DFT results

Q: What does r2SCAN+D3(BJ) give for C2H6Te2 in P2_12_12_1?
A: The volume is 14 Å³ per atom.

Task: estimate the DFT (PBEsol) result for CsBrF6 (cesium hexafluorobromate) in R-3m.
Answer: formation energy -1.6 eV per atom

Task: estimate the PET-OMat-S (machine-learned potential) result for β-dichromium nitride in P-31m.
Answer: formation energy -0.4 eV per atom
As measured, Cr2N (P-31m) has a formation enthalpy of -125.52 kJ/mol (single crystal, 298.15 K, adopted from combustion calorimetry and nitrogen equilibrium pressures).

Task: estimate the HSEsol+SOC result for Al2GaMg2 in P2/m.
Answer: density of states within about 0.2 eV of the Fermi level 0.346 states/eV per atom